First-principles data

At the DD-PBE0 on HSE06 geometries level, a defect pair of Sc at the Al position and Hf at the Al position in AlN (charge 0, spin 1/2, about C1 symmetry, nucleus: Al with 4 N at 1.88 to 1.89 Å, 5.4 Å from the atom with the most spin) (remark: the isotropic part lacks core polarization) shows a ²⁷Al isotropic hyperfine coupling constant of 19.4 MHz and a ²⁷Al anisotropic hyperfine constant b (A∥ = a + 2b) of 0.86 MHz. At the HSE06 level, Ag at the Al position in α-Al2O3 (R-3c, no. 167) (charge 0, spin 1, about C3 symmetry, nucleus: Al with 6 O at 1.85 to 1.97 Å, 2.84 Å from the atom with the most spin, mean of 3 alike) (remark: the isotropic part lacks core polarization) shows a ²⁷Al isotropic hyperfine coupling constant of -4.47 MHz and a ²⁷Al anisotropic hyperfine constant b (A∥ = a + 2b) of 0.47 MHz.